{"compound": "clean (001) face of HfO2 in the monoclinic phase", "system": "surface Hf atom (bonded to 6 O and H; 1.0 Å below the adsorbate-free surface's top heavy atom) beside reacted SiH3(NiPr2) (split into C6H16NSi (on Hf and O) and H (on Hf)), θ = 0.95 nm⁻²", "method": "r2SCAN+rVV10", "remark": "the surface is metastable, as it has a lower form; other products may be lower", "shortest bond length Hf-O [Å]": 2.01, "longest bond length Hf-O [Å]": 2.66, "bond length Hf-H [Å]": 2.13}